Calculated properties

[PBE] Sc2InN3 (space group C2/m): average high-frequency dielectric constant = 9.370
[PET-OMAD-S (machine-learned potential)] LiMg2Ga (space group Fm-3m), (1 1 0) surface, film thickness 9.2 Å: surface energy σ = 0.62 J/m²
[PBE] Co2Cu3 (space group R-3m): ΔHf = 0.12 eV/atom
[PBEsol] NaLiO (space group F-43m): average high-frequency dielectric constant = 3.058, orientationally averaged refractive index in the long-wavelength limit = 1.749, refractive index difference ne − no = 0.000
[PBE] Nb2CAl (space group R-3m), N-on-C substitution (NC), 1/7 substitution: lattice parameter a = 3.122 Å, unit cell dimension c = 21.14 Å, mean dopant–neighbour distance over the 6 closest atoms = 2.166 Å, change in cell volume per atom = -0.277 %
[LDA] Ba2ZrSnO6 (space group Fm-3m), neutral vacant Zr site (VZr), 40-atom supercell, referenced to the pure elements (remark: doubtful: it includes the strain energy of another functional's geometry): E_f = 17.49 eV
[MACE-MPA-0+D3(BJ) (machine-learned potential)] InGa3Se4 (space group P3m1), Si-on-In substitution (SiIn), 1/4 substitution: substitution energy = 0.35 eV
[SevenNet-0 (machine-learned potential)] orthorhombic LaInO3 (space group Pnma), (0 0 1) surface, film thickness 8.7 Å: surface energy σ = 0.97 J/m²
[rSCAN] Al3BAs4 (space group R3m), (11-20) surface, 9.6 Å film: ionization potential (IP) = 5.23 eV
[PBEsol] Pb2HfTiO6 (space group P4/mmm): volumetric mass density = 9.378 g cm⁻³, nearest-neighbor distance averaged over all atoms = 2.148 Å, lattice parameter a = 5.674 Å, unit cell dimension c = 4.052 Å, average bond length from Pb to its 12 closest atoms = 2.847 Å
[PBEsol] alpha-PbO (space group P4/nmm), neutral O vacancy, under -1.5% of biaxial strain in the (001) plane, 32-atom cell, O-rich (remark: doubtful: it includes the strain energy of another functional's geometry): E_f = 3.51 eV
[PBEsol] orthorhombic PtSi, Pd-on-Pt substitution (PdPt), 6.25% Pd doping, -2% biaxial strain in the (001) plane: lattice parameter a = 5.473 Å, unit cell dimension b = 3.535 Å, unit cell dimension c = 6.036 Å, mean dopant–neighbour distance over the 10 closest atoms = 2.640 Å, change in cell volume per atom = 0.036 %